Crystal; Symmetry; Case; Method; Result
Ge₅P₁₂Se₅; No. 6; -; vdW-DF-cx; volume 20.4 Å³ per atom
TaTiCaNaO₆; No. 7; -; HSE06 hybrid DFT; "theoretical least direct gap 4.12 eV; theoretical band gap with spin-orbit coupling 4.04 eV"
TlIn5P6; P31m; -; HSE06 hybrid DFT; theoretical least direct gap 1.13 eV
GaCu₂Ca; No. 62; (011) surface; r2SCAN meta-GGA; work function 2.27 eV
Lu₃As₂Se; No. 71; spin-orbit: if heavy; Ziman's formula (on r²SCAN's electron-phonon coupling, with PBEsol's spin-orbit correction); rise of the phonon-limited resistivity with temperature at 300 K in r2SCAN, with any correction for spin-orbit coupling 0.355 % per K
PbNi2V2O8; I41cd; (112) surface; r²SCAN+U; surface energy 0.87 J/m²
GaInTeSe₄; No. 9; -; at 0 K, r²SCAN; "largest clamped Pockels coefficient r 21.08 pm/V; largest clamped n³r 623.3 pm/V; largest clamped n³r over the permittivity along the field 35.37 pm/V"
VO₂F; No. 59; -; r²SCAN+rVV10; formation energy -2.60 eV per atom
LiC8; P6/mmm; -; r2SCAN meta-GGA; formation energy -0.02 eV per atom
NOPF₆; No. 9; -; r²SCAN+rVV10; "density 2.83 g/cm³; energy above competing phases -43 meV/atom; cohesive energy 3.98 eV/atom"
Zn₂AgTlAs₂Se₄S₂; No. 23; -; r2SCAN meta-GGA; "shear modulus 15.9 GPa; Young's modulus 41 GPa"
Be₄ZnSe₅; No. 119; -; r2SCAN meta-GGA; formation energy -0.90 eV per atom